DFT results

[rev-vdW-DF2] reaction Ta((CH3)3CN)(HN(CH3)2)(NH)* → Ta((CH3)3CN)(NH)* + HN(CH3)2* on N-terminated ε-TaN(10-11) (remark: the saddle is mainly another motion than the bond's breaking): TS Ta···N distance (bond cleavage) = 3.95 angstrom, TS imaginary mode frequency with a frozen slab (absolute value) = 99 cm^-1, total net Bader charge of the adsorbed species in the TS geometry = -0.63 e, ZPE correction to the forward barrier = -0.08 eV